DFT results

Crystal; Space group; Case; Method; Remark; ⁶⁹Ga isotropic hyperfine coupling [MHz]; ⁶⁹Ga anisotropic hyperfine parameter b (A∥ = a + 2b) [MHz]
GaN; -; Zn–Cd defect pair (Zn_Ga–Cd_Ga), charge 0, spin 1, about C1 symmetry, nucleus: Ga with 4 N at 1.93 to 1.95 Å, 1.93 Å from the atom with the most spin, mean of 2 alike; r2SCAN on HSE06 geometries; "the isotropic part lacks core polarization; in a test radical the isotropic part was over 25% off the all-electron value"; -45.7; -0.85
beta-Ga₂O₃; C2/m; Mn dopant on a Ga site, charge -1, spin 5/2, on the Ga site with 6 O at a mean 2.00 Å, about Cs symmetry, nucleus: Ga with 6 O at 1.89 to 2.10 Å, 3.05 Å from the atom with the most spin, mean of 2 alike; HSE06; the isotropic part lacks core polarization; 6.37; 0.60
GaAs; -; Si–Ga defect pair (Si_As–Ga_As), charge 0, spin 1/2, about C1 symmetry, nucleus: Ga with 3 As at 2.43 to 2.47 Å and 1 Ga at 2.52 Å, 2.52 Å from the atom with the most spin; r2SCAN on HSE06 geometries; "sensitive to the k-mesh; the isotropic part lacks core polarization; in a test radical the isotropic part was over 25% off the all-electron value"; 155; 47.9